First-principles data

compound, symmetry, system, theory, remark, result, experiment
1T-HfS2, P-3m1, "sheet, 2 layers", LAK, -, calculated minimum direct band gap 2.603 eV, -
zincblende aluminium arsenide, "F4̄3m, #216", "(110) surface plane, t_film = 16.1 Å", r²SCAN, -, ionization energy 5.64 eV, AlAs (F-43m): ionisation energy = 6 eV
trigonal SnGe₂Se₂Te, "P3m1, #156", -, GGA-PBEsol, doubtful, directionally averaged hole effective mass (harmonic mean) 0.236 mₑ, -
NaCl-type tin monoarsenide, -, -, GGA-PBE, -, a-axis lattice constant 5.807 Å; theoretical density 6.567 g cm⁻³; average nearest-neighbor distance ⟨d_NN⟩ 2.904 Å; As–neighbour distance averaged over the 6 closest atoms 2.904 Å, a = 5.68 Å (rock-salt)